{"compound": "HfO2", "space_group": "Pca21", "system": "Sc on Hf's site next to a vacancy of O, charge +2, spin 1/2, on the O site with 3 Hf at a mean 2.10 Å, about C1 symmetry, nucleus: Sc with 6 O at 2.05 to 2.26 Å, part of the defect, 2.26 Å from the atom with the most spin", "method": "HSE06", "remark": "not checked against measurements; the electron may be partly the host's own; the sign means little, as η is near 1", "quadrupole coupling eQVzz/h of ⁴⁵Sc [MHz]": -32.6, "field-gradient asymmetry η": 0.97}
{"compound": "hexagonal GaN", "system": "defect pair of a substitutional scandium impurity at the gallium site and a missing nitrogen atom, charge -1, spin 1, about Cs symmetry, nucleus: Sc with 3 N at 2.11 to 2.13 Å, part of the defect and with the most spin", "method": "HSE06", "remark": "not checked against measurements; the ground state is unsure; the sign means little, as η is near 1", "quadrupole coupling eQVzz/h of ⁴⁵Sc [MHz]": -10.3, "field-gradient asymmetry η": 0.93}
{"compound": "4H-SiC", "space_group": "P63mc", "system": "Cl on C's site next to Sc on Si's site, 4H polytype, charge +1, spin 1/2, on the quasi-cubic site of C and the quasi-cubic site of Si, about Cs symmetry, nucleus: Sc with 4 C at 2.06 to 2.36 Å and 1 Cl at 2.49 Å, part of the defect, 4.11 Å from the atom with the most spin", "method": "DD-PBE0 on HSE06 geometries", "remark": "not checked against measurements", "quadrupole coupling eQVzz/h of ⁴⁵Sc [MHz]": -43.9}
{"compound": "monoclinic ZrO2", "space_group": "P21/c", "system": "defect pair of a substitutional niobium impurity at the zirconium site and a substitutional scandium impurity at the zirconium site, charge +1, spin 1/2, about C1 symmetry, nucleus: Sc with 7 O at 2.12 to 2.31 Å, part of the defect, 2.2 Å from the atom with the most spin", "method": "DD-PBE0 on HSE06 geometries", "remark": "not checked against measurements; a lower, rearranged state exists", "quadrupole coupling eQVzz/h of ⁴⁵Sc [MHz]": 14.3}